Calculated properties

A substitutional Zn impurity at the Cd site (site 1 of 3) in Cd3Hg2S2Se3 in No. 160 (16.7% Zn) was studied in optB86b-vdW, where its calculated HOMO-LUMO gap equals 0.000 eV. a (110)-oriented W5Ag2 surface in No. 12 (13.1 Å film) was studied in EAM (force field), where its γ_surf equals 2.34 J m-2. A thin film exposing the (010) face of MoRuNi (about 8 Å thick (on the ordered crystal's own axes)) was studied in HISS, where its DOS near E_F (about ±0.2 eV) equals 0.587 states/eV per atom. The (100) surface of BaCrS2 in P4/nmm (11.4 Å film) was studied in hybrid DFT (HSE06) (remark: doubtful), where its electron affinity equals 2.90 eV. A substitutional Sb impurity at the Mn site in Li2MnSnSe4 in No. 82 (1 in 4) was studied in DFT (r2SCAN), where its lattice parameter a equals 5.960 Å, its length of lattice vector c equals 11.83 Å, its average bond length at the dopant site (4 nearest neighbors) equals 2.776 Å and its relative change in mean atomic volume equals 2.885 %. Hg2Al5In3Sb8Te2 in No. 6 was studied in N12, where its effective mass of electrons equals 0.03 mₑ. Within N12-SX, K4TlInCl6 in No. 12 is found to have a calculated E_gap of 4.38 eV. LaMn2SiN in No. 63 was studied in PBEsol+DMFT (remark: not the ground state), where its maximum long-time d-shell magnetic moment in the paramagnetic phase equals 1.528 Bohr magnetons, its largest unscreened (instantaneous) d-shell local moment equals 2.482 Bohr magnetons and its quasi-particle mass in units of the bare band mass equals 3.135. A thin film exposing the (001) face of PdIn (about 10 Å thick, with Cd for the outermost In) was studied in GAM, where its E_vac − E_F equals 4.22 eV. a (100)-oriented TiPdAu2 surface in No. 59 (4.7 Å film) was studied in DFT (r2SCAN), where its γ_surf equals 1.25 J m-2. Within r2SCAN+SOC, a substitutional Mg impurity at the Li site in LiNi2P2 in No. 139 (1 in 5) is found to have an energy of substitution of 0.21 eV. Within DFT-PBEsol, CuAgCr2Sn2Se8 in Imm2 is found to have a DOS near E_F (about ±0.4 eV) of 0.309 states/eV per atom, a spin polarization near E_F of 20.09 %, a largest local spin magnetic moment μ_spin of 2.652 Bohr magnetons and an enthalpy of mixing ΔH_mix from the Imma end members CuCrSnSe4 and AgCrSnSe4 of 5.695 meV/atom. A substitutional Fe impurity at the Al site (5-fold site) in La2CuGa4Al3 in No. 21 (1 in 9) was studied in DFT (r2SCAN), where its lattice parameter a equals 6.097 Å, its lattice parameter b equals 6.091 Å, its length of lattice vector c equals 10.62 Å, its average bond length at the dopant site (5 nearest neighbors) equals 2.450 Å and its relative change in mean atomic volume equals -0.893 %. MgZn3SeTe3 in No. 8 was studied in PET-OMAD-S (machine-learned potential), where its atomic volume equals 27.7 A^3/atom. Within HSE03+SOC, the (100) surface of CuInS2 in Pnma (19.2 Å film) is found to have a calculated minimum direct band gap of 1.481 eV. In experiments on bulk CuInS2 (chalcopyrite, I-42d), the band gap is 1.53 eV. Within DFT-PBEsol, Mn2CoAl in P4mm (remark: doubtful; without LO-TO splitting) is found to have a highest phonon wavenumber at q = 0 (without LO–TO splitting) of 362 cm^-1.